Computed values

1. HCOOH adsorbed on Rh(211) with an Cl precoverage of 5.6 nm⁻², supercell area of 1.07 nm²: optB88-vdW//rev-vdW-DF2 (remark: the same calculation in rev-vdW-DF2 missed its lab check on clean surfaces) adsorption energy (negative if bound) -0.65 eV, change in adsorption energy from the clean surface (positive if weaker) 0.38 eV
2. CH3CHCHC(CH3)O adsorbed on the (100) facet of NiAl with Al as the terminating layer: r²SCAN+rVV10//rev-vdW-DF2 (remark: the same calculation in rev-vdW-DF2 missed its lab check) adsorption energy (negative if bound) -3.65 eV, formation energy (against CH4(g), H2O(g) and H2(g)) 2.43 eV
3. RuCp2 adsorbed on bare anatase TiO2(001), coverage 0.78 per nm², intact: rev-vdW-DF2//r²SCAN+rVV10 (remark: not checked against measurements; the real surface's reconstruction is left out; the surface is metastable, as it has a lower form; a bond of the surface opens) adsorption energy (negative if bound) -0.63 eV
4. MoCp2Cl2 adsorbed on Mo(110) precovered with 9.1 O per nm², supercell area of 1.75 nm²: r²SCAN+rVV10//rev-vdW-DF2 (remark: the same calculation in rev-vdW-DF2 missed its lab check on clean surfaces) adsorption energy (negative if bound) -2.87 eV
5. AlMe2(OiPr) adsorbed on Ge(100)-(2×1), with one Cl on each dimer atom, not dissociated, surface concentration 0.78E14 cm-2: r²SCAN+rVV10 (remark: not checked against measurements; counts from the monomer, though the vapour can be largely dimers; at best metastable, as a reacted form is lower in r2SCAN+rVV10) adsorption energy (negative if bound) -0.49 eV
6. aminated m-HfO2(001) (3.8 bridging NH2, 3.8 bridging OH per nm²) with adsorbed Si2H6, not dissociated, surface concentration 0.95E14 cm-2: HSE06-D3//r²SCAN+rVV10 (remark: not checked against measurements; the surface is metastable, as it has a lower form) adsorption energy (negative if bound) -0.64 eV
7. RuCp2 adsorbed on fluorinated MgO(111), with 13.1 bridging F per nm², not dissociated, surface concentration 1.09E14 cm-2: r²SCAN+rVV10 (remark: not checked against measurements) adsorption energy (negative if bound) -0.39 eV
8. Ru(cymene)(chd) adsorbed on Ru(0001) precovered with 7.5 O per nm², 1.59 nm² cell, chd: 1,3-cyclohexadiene, cymene: p-cymene: optB88-vdW//rev-vdW-DF2 (remark: the same calculation in rev-vdW-DF2 missed its lab check on clean surfaces; includes a transfer of charge that depends on the cell, and is probably overstated) adsorption energy (negative if bound) -1.56 eV
9. SiH3N(CH3)2 on the Si-terminated CoSi2(111) surface with a precoverage of 4.0 Cp per nm², supercell area of 1.49 nm²: RPBE//rev-vdW-DF2 (remark: the same calculation in rev-vdW-DF2 missed its lab check on clean surfaces; an adsorbed state may be short-lived; the layer has a lower arrangement that the search missed) adsorption energy (negative if bound) 0.28 eV
10. Al(C2H5)3 adsorbate on the Al/Rh-terminated RhAl(110) slab with a pre-existing Rh adlayer of 15.8 atoms nm⁻², supercell area of 1.01 nm²: r²SCAN+rVV10//rev-vdW-DF2 (remark: the same calculation in rev-vdW-DF2 missed its lab check on clean surfaces; an adsorbed state may be short-lived; it may split as it lands) adsorption energy (negative if bound) -3.54 eV, change in adsorption energy from the clean surface (positive if weaker) -1.55 eV
11. HCOOH on the bare titanium (0001) surface, not dissociated, surface concentration 0.84E14 cm-2: r²SCAN+rVV10 (remark: this method missed its lab check; the slab's magnetism is unchecked; the slab's magnetism is probably much exaggerated; at best metastable, as a reacted form is lower in r2SCAN+rVV10) adsorption energy (negative if bound) -2.93 eV
12. NH2/Si(111)-(2×2) adatom/rest-atom reconstruction (bare), not dissociated, surface concentration 0.65E14 cm-2: RPBE-D3//r²SCAN+rVV10 (remark: the same calculation in r2SCAN+rVV10 missed its lab check; the gap nearly closes, so it's sensitive to the cell and method) adsorption energy (negative if bound) -3.33 eV
13. Hacac (enol) on bare ZrN(100), not dissociated, surface concentration 0.73E14 cm-2: rev-vdW-DF2 (remark: the same calculation in r2SCAN+rVV10 missed its lab check) adsorption energy (negative if bound) -2.64 eV
14. AlMe2(OiPr) adsorbed on GaN(0001), with NH2 on three in four of the top Ga atoms and NH3 on the rest, not dissociated, surface concentration 0.95E14 cm-2: ωB97M-V//r²SCAN+rVV10 (remark: not checked against measurements; the slab has an unscreened polarization field; counts from the monomer, though the vapour can be largely dimers) adsorption energy (negative if bound) -1.51 eV
15. cyclo[CH2CHCHCH2CHCHCHCH] adsorbed on Al/Cu-terminated θ-CuAl2(101): optB88-vdW//rev-vdW-DF2 (remark: the same calculation in rev-vdW-DF2 missed its lab check; the surface itself rearranges) adsorption energy (negative if bound) -1.07 eV, formation energy (against CH4(g) and H2(g)) 8.29 eV
16. Zr(NEtMe)4 adsorbed on bare GaAs(110), coverage 0.55 per nm², intact: ωB97M-V//r²SCAN+rVV10 (remark: the same calculation in r2SCAN+rVV10 missed its lab check) adsorption energy (negative if bound) -2.26 eV
17. Si2H6 adsorbed on Si-terminated PtSi(011) (axes b < a < c) precovered with 3.8 CH3 per nm², supercell area of 1.58 nm²: RPBE//rev-vdW-DF2 (remark: the same calculation in rev-vdW-DF2 missed its lab check on clean surfaces) adsorption energy (negative if bound) 0.25 eV, change in adsorption energy from the clean surface (positive if weaker) 0.03 eV
18. CH3 on silicon-terminated tetragonal MoSi2(112) with a pre-existing (CH3)3CN coverage of 2.4 per nm², supercell area of 1.65 nm²: RPBE//rev-vdW-DF2 (remark: the same calculation in rev-vdW-DF2 missed its lab check on clean surfaces) adsorption energy (negative if bound) -1.83 eV
19. Al(CH3)2Cl adsorbed on Al-terminated Al3Ta(110) precovered with 8.6 CH3 per nm², 1.4 nm² cell: optB88-vdW//rev-vdW-DF2 (remark: the same calculation in rev-vdW-DF2 missed its lab check on clean surfaces; the layer has a lower arrangement that the search missed) adsorption energy (negative if bound) -0.69 eV
20. Ru(dmbd)(CO)3 adsorbed on Al/Ru-terminated RuAl(110), dmbd: 2,3-dimethylbutadiene: rev-vdW-DF2 (remark: this method missed its lab check; some starts fell apart, so it may be short-lived) adsorption energy (negative if bound) -3.04 eV, formation energy (against Ru(s), CH4(g), H2O(g) and H2(g)) 8.16 eV
21. CH3OH adsorbed on Ir(111) precovered with 2.5 Me-amd per nm², 1.61 nm² cell, Me-amd: N,N'-dimethylacetamidinate: r²SCAN+rVV10//rev-vdW-DF2 (remark: the same calculation in rev-vdW-DF2 missed its lab check on clean surfaces) adsorption energy (negative if bound) -0.75 eV
22. CF2 adsorbed on α-cristobalite SiO2(101) with 4.9 Cl per nm², coverage 0.61 per nm², intact: r²SCAN+rVV10 (remark: not checked against measurements; at best metastable, as a reacted form is lower in r2SCAN+rVV10) adsorption energy (negative if bound) -0.25 eV
23. Si2H6 adsorbed on Si-terminated MnP-type RhSi(011) (axes b < a < c) precovered with 4.4 CH2CHCH2 per nm², supercell area of 1.58 nm²: RPBE//rev-vdW-DF2 (remark: the same calculation in rev-vdW-DF2 missed its lab check on clean surfaces; an adsorbed state may be short-lived) adsorption energy (negative if bound) 0.17 eV
24. adsorbed N atom on the bare (100) surface of TiC, 0.82 adsorbates per nm²: r²SCAN+rVV10 (remark: this method missed its lab check; a bond of the surface opens) adsorption energy (negative if bound) -5.08 eV, adsorption energy (against half a free N2 molecule) -0.29 eV
25. MoCl5 adsorbed on Si-terminated Mo3Si(110) precovered with 17.7 Mo per nm², 1.35 nm² cell: r²SCAN+rVV10//rev-vdW-DF2 (remark: the same calculation in rev-vdW-DF2 missed its lab check on clean surfaces; an adsorbed state may be short-lived; it may split as it lands) adsorption energy (negative if bound) -8.73 eV
26. WF6 adsorbate on a clean amorphous Al2O3 substrate, not dissociated, surface concentration 0.90E14 cm-2: HSE06-D3//r²SCAN+rVV10 (remark: not checked against measurements; partly dissociated, with a bond stretched by over 18%; one small patch, and a learned potential made the glass; at best metastable, as a reacted form is lower in r2SCAN+rVV10) adsorption energy (negative if bound) -2.42 eV
27. adsorption structure of Cr(CO)6 on bare, non-hydroxylated m-ZrO2(-111), not dissociated, surface concentration 0.75E14 cm-2: r²SCAN+rVV10 (remark: not checked against measurements) adsorption energy (negative if bound) -1.48 eV
28. iPrOH adsorbed on bare β-Si3N4(0001), not dissociated, surface concentration 0.67E14 cm-2: rev-vdW-DF2//r²SCAN+rVV10 (remark: not checked against measurements; the surface is metastable, as it has a lower form; at best metastable, as a reacted form is lower in r2SCAN+rVV10) adsorption energy (negative if bound) -0.69 eV
29. SiMe3Cl adsorbed on amorphous Ta2O5 with 4.7 OH per nm², not dissociated, surface concentration 0.79E14 cm-2: rev-vdW-DF2//r²SCAN+rVV10 (remark: not checked against measurements; one small patch, and a learned potential made the glass; the surface is metastable, as it has a lower form; at best metastable, as a reacted form is lower in r2SCAN+rVV10) adsorption energy (negative if bound) -0.71 eV
30. Ti(OiPr)4 adsorbed on bare In0.5Ga0.5As(110), not dissociated, surface concentration 0.51E14 cm-2: HSE06-D3//r²SCAN+rVV10 (remark: the same calculation in r2SCAN+rVV10 missed its lab check; the alloy is an ordered stand-in) adsorption energy (negative if bound) -2.02 eV
31. SiCl4 adsorbed on the Cl-precovered (6.8 nm⁻²), Co/Si-terminated CoSi(100) surface, supercell area of 1.17 nm²: r²SCAN+rVV10//rev-vdW-DF2 (remark: the same calculation in rev-vdW-DF2 missed its lab check on clean surfaces; the slab's lower magnetic state isn't used) adsorption energy (negative if bound) -0.40 eV
32. TiI4 adsorbed on Al-terminated γ-TiAl(110) precovered with 8.8 CH3 per nm², 1.37 nm² cell: RPBE//rev-vdW-DF2 (remark: the same calculation in rev-vdW-DF2 missed its lab check on clean surfaces; the surface itself rearranges; may include the slab's own magnetism; the layer rearranges into a lower form than its reference; the layer has a lower arrangement that the search missed; the search may have missed a lower arrangement of the layer; may include a further rebuilding of the surface; the layer is metastable) adsorption energy (negative if bound) 0.35 eV